Simulation summary

Formula; Space group; Case; Theory; Result
(11-20) B2NP surface; P3m1; 8.7 Å film; PBE; "mean distance to the nearest neighbour 1.632 Å; distance between the film's outermost nuclei 8.059 Å; shortest distance between two atoms 1.448 Å"
SnGe3Se3Te; Pm; P substituting for Se (next to 3 Ge), 8.33% P; WC; "calculated widest gap near the Fermi level 0.228 eV; calculated gap between filled and empty levels 0.000 eV"
(010) cadmium monoantimonide surface; Pbca; 12.4 Å film; r2SCAN; electron affinity 3.88 eV
CdHgSe2; -; (11-20)-oriented slab, about 9 Å thick; HSE03; ionization potential 6.11 eV